At the PET-OMAD-S (machine-learned potential) level, Pt3Au intermetallic (space group Pm-3m, #221) shows an atomic volume of 15.5 A^3/atom. At the LDA level, MgCNi3 (space group Pm-3m, #221) (-3% biaxial strain in the (001) plane) shows an atomic volume of 10.0 A^3/atom. According to PBEsol, InAl2BN4 (space group P-42m, #111) has an incompressibility of 210 GPa. According to PET-OMAD-S (machine-learned potential), TaSiC2 (space group P-4m2, #115) has an incompressibility of 204 GPa.